At the HSE06 level, C on O's site next to interstitial H in monoclinic ZrO2 in P21/c (charge 0, spin 1/2, on the O site with 3 Zr at a mean 2.09 Å, about C1 symmetry, nucleus: C with 1 H at 1.10 Å and 3 Zr at 2.20 to 2.33 Å, part of the defect and with the most spin) (remark: this charge is never the stable one) shows a smallest-magnitude principal value of the ¹³C hyperfine tensor of -11.0 MHz, a middle principal component of the carbon-13 HFC tensor (ordered by magnitude) of -14.4 MHz, a largest-magnitude principal value of the ¹³C hyperfine tensor of 176 MHz and a core-polarization contribution to the ¹³C isotropic hyperfine coupling constant of -72.3 MHz. According to LAK on r2SCAN geometries, a Ga atom (bonded to 5 O at 1.92 to 2.04 Å) in a-In-Ga-O (cation ratio In:Ga = 3:1) (defect-free, melt-quenched sample 1) (remark: such values missed their lab check; a learned potential made the glass) has a nuclear quadrupole coupling constant C_Q of ⁷¹Ga of 16.0 MHz. According to r2SCAN+rVV10, F-containing amorphous SiO$_2$ (restructured, HF uptake of 5.5 molecules nm⁻²) (surface unit cell of 1.45 nm²) (remark: a rebuilt layer, which a real surface needn't reach; from a provisional projection; one patch of a glass that a learned potential made) has a mean ICOHP for H-O pairs where the added H binds to 1 O of -9.29 eV and a ⟨ICOBI⟩(H–O), added H, CN_O = 1 of 0.75. According to r²SCAN, La on Hf's site in a stack of monoclinic HfO2(001) between TaC(001) electrodes (2.6 Å from the electrode's outer plane at interface 1, at a site bonded to 1 C + 5 O, 7.5×10¹³ per cm²) (remark: one site in one model; includes another atom's leaving its site) has a Bader electrons gained by the electrode from the defect of -0.29, a nearest-neighbour distance of the La atom (La–O) of 2.23 Å and a q$_B$(La), the net Bader charge of 1.94 e. At the r2SCAN+rVV10 level, SiH2(NHtBu)2 adsorbed on bare Si(100), with buckled dimers (p(2×2)) (molecular adsorption, coverage 0.42 nm⁻²) (remark: at best metastable, as a reacted form is lower in r2SCAN+rVV10) shows a Bader net charge on the adsorbed molecule or its fragments of -0.09 e and an adsorption-induced change in vacuum level, ΔE$_{vac}$ of -0.80 eV. At the RPBE ΔSCF on r2SCAN+rVV10 geometries level, a surface Al atom (bonded to 6 Ru and 4 Al, and to Al of the adsorbate; 0.1 Å below the adsorbate-free surface's top heavy atom) beside intact adsorbed AlCl3 on clean RuAl(110) (adsorbed at an areal density of 1.00/nm²) (remark: its lab check passed, but had no case like this; at best metastable, as a reacted form is lower) shows a ΔBE(Al 2p3/2) vs. the substrate peak of 0.23 eV. According to optB88-vdW//rev-vdW-DF2, the reaction Rh(CH2CHCHCH2)(Cp)* + O* → Rh(Cp)* + CH2CHCHCH2O* on Rh(211) (remark: this method puts whole depositions too far uphill) has a reaction energy with each species adsorbed separately of -0.61 eV. According to ωB97M-V//r2SCAN+rVV10, the etch step *Zn + *OH + HCl(g) → *Zn-Cl + H2O(g) (HCl turning OH into H2O, with its Cl going to Zn; once the site has reacted with 1 HCl) on amorphous InGaZnO$_4$ at zero adsorbate coverage (surface unit cell of 1.16 nm²) (remark: not checked against measurements; one patch of a glass that a learned potential made) has a reaction energy ΔE = E(separated products) − E(separated reactants) of 0.40 eV. At the LAK ΔSCF on r2SCAN geometries level, a random atom in amorphous In-Ga-Zn oxide (In:Ga:Zn = 10:1:1) (defect-free) (remark: not checked against measurements; a learned potential made the glass) shows a 1σ of the Zn 2p CLS (N = 8 sites) of 0.23 eV, a Zn 2p core-level shift (CLS) averaged over the 5 sites with 4 O as bonded neighbours and referenced to the mean Zn binding energy in the defect-free film of 0.04 eV and a Zn 2p core-level shift (CLS) averaged over the 3 sites with 5 O as bonded neighbours and referenced to the mean Zn binding energy in the defect-free film of -0.04 eV. According to HSE06 on r2SCAN geometries, an O atom (bonded to 1 In, 1 Ga and 2 Zn; 3.58 Å from the defect) at interstitial H (charge -1; as a hydroxyl; nearest metals Zn at 2.3 Å, Zn at 2.4 Å, Ga at 2.4 Å, Zn at 2.7 Å and Zn at 2.9 Å) in amorphous In-Ga-Zn oxide (In:Ga:Zn = 1:3:6) (remark: such values missed their lab check; a learned potential made the glass; metals trap two of the electrons, and in HSE06 such forms are almost never as stable as charge +1) has a ¹⁷O NMR quadrupolar coupling parameter C_Q of -1.13 MHz. At the r2SCAN with HSE06 band edges level, manganese substituting for hafnium ($\mathrm{Mn_{Hf}}$) in monoclinic HfO$_2$ in P2$_1$/c (at the chemical-potential limit giving the lowest formation energy, Δμ(Mn) = -2.88 eV, Δμ(Hf) = -8.09 eV (elemental references)) (remark: a lower state may be missing; not checked against measurements) shows a formation energy in the +3 charge state with the Fermi level at the valence band maximum of 1.15 eV. According to PBE0-D3(BJ)//ωB97X-D3(BJ), the process CH$_2$Cl(g) + e⁻ → CH$_2$(g) + Cl⁺(g) + 2e⁻ (remark: not checked against measurements) has an E$_{th}$ (thermochemical, 0 K) of 17.10 eV. According to HSE06, hydrogen substituting for selenium ($\mathrm{H_{Se}}$) in α-As$_2$Se$_3$ (Wyckoff position 4e, coordinated by 2 As at 2.41 Å on average) (remark: a charge may not be stable; this method missed its lab check) has an ε(+/0) − E$_v$ of 0.94 eV, an E$_c$ − ε(+/0) of 1.12 eV, an ε(0/-) − E$_v$ of 1.13 eV and an E$_c$ − ε(0/-) of 0.93 eV. At the transition-state theory on rev-vdW-DF2//r2SCAN+rVV10 level, bis(ethylcyclopentadienyl)ruthenium adsorbed on a full inhibitor layer of pyridine (bound by pyridine → C5H4N* + ½ H2; 4.6 per nm²) on bare (110) face of molybdenum (1.54 nm² surface unit cell) (remark: not checked against measurements; with estimated vibrations) shows a molecular desorption activation energy from the local Arrhenius slope at 250 °C of 0.55 eV, a log10[k$_{des}$,mol (s⁻¹)] at 150 °C of 11.6 and a log10[k$_{des}$,mol (s⁻¹)] at 250 °C of 12.9. According to LAK, interstitial O in a stack of monoclinic ZrO2(010) between TiN(001) electrodes with 5.5 more O per nm² (1.8 Å from the electrode's outer plane at interface 2, 9.2×10¹³ per cm²) (remark: one site in one model; the defect moves or rebonds away from this site) has a Bader electrons gained by the electrode from the defect of -0.90 and a q$_B$(O), the net Bader charge of -1.13 e. At the RPBE//rev-vdW-DF2 level, the reaction Co(Me-amd)2(g) + 2 SiH3N(CH3)2(g) → CoSi2(s) + 2 CH3NC(CH3)NCH2(g) + 2 CH3NCH2(g) + 5 H2(g) (Me-amd: N,N'-dimethylacetamidinate) (remark: this method missed its lab check, putting depositions too far uphill) shows a ZPE-uncorrected reaction energy (electronic energies only) of 2.44 eV, a Gibbs free energy change at 200 °C for gaseous reactants and products each at 1 bar of -1.83 eV, a Gibbs free energy change at 300 °C for gaseous reactants and products each at 1 bar of -2.56 eV and a Gibbs free energy change at 400 °C for gaseous reactants and products each at 1 bar of -3.29 eV.